r²SCAN gives Hf6MnZn5 in Immm, #71 a mean Bader effective charge QB of Hf of 1.14 e, a mean Bader effective charge QB of Mn of -1.44 e and a mean Bader effective charge QB of Zn of -1.07 e.
r²SCAN predicts that CuPd2Sr2 in Immm, #71 has a mean Bader effective charge QB of Sr of 1.30 e, a mean Bader effective charge QB of Pd of -1.09 e and a mean Bader effective charge QB of Cu of -0.42 e.
r²SCAN gives Ag2Sn4Y3 in C2/m, #12 a mean Bader effective charge QB of Y of 1.60 e, a mean Bader effective charge QB of Ag of -0.58 e and a mean Bader effective charge QB of Sn of -0.91 e.
r²SCAN predicts that Au6Mg5 in Immm, #71 has a mean Bader effective charge QB of Mg of 1.62 e and a mean Bader effective charge QB of Au of -1.35 e.
r2SCAN+rVV10 gives Sn4S5 in I4/m a mean Bader effective charge QB of Sn of 1.20 e and a mean Bader effective charge QB of S of -0.96 e.
r²SCAN predicts that Hf2TiFe2Pd2As4 in Pm has a mean Bader effective charge QB of Hf of 1.68 e, a mean Bader effective charge QB of Ti of 1.42 e, a mean Bader effective charge QB of Fe of 0.12 e, a mean Bader effective charge QB of Pd of -0.53 e and a mean Bader effective charge QB of As of -0.99 e.
r²SCAN predicts that Ag4Au5Pd in P-1, #2 has a mean Bader effective charge QB of Pd of -0.06 e, a mean Bader effective charge QB of Ag of 0.20 e and a mean Bader effective charge QB of Au of -0.14 e.
r²SCAN predicts that BaMg9Al3 in C2/m has a mean Bader effective charge QB of Ba of 0.97 e, a mean Bader effective charge QB of Mg of 1.01 e and a mean Bader effective charge QB of Al of -3.10 e.